crystal; case; functional; remark; Q_Bader of C (ground state) [e]; Bader atomic charge q(C) in the core-hole final state, hole charge counted [e]
amorphous SiO2 with 4.1 Si-CH3 per nm²; "surface C atom (bonded to 3 H, and to O of the adsorbate; 0.1 Å below the adsorbate-free surface's top heavy atom) beside reacted H2O2 (split into OH (on Si) and CH4O (with CH3 from the slab, with no bond to the surface)), coverage 0.69 per nm²"; r2SCAN on r2SCAN+rVV10 geometries; "one small patch, and a learned potential made the glass; other products may be lower"; 0.46; -0.57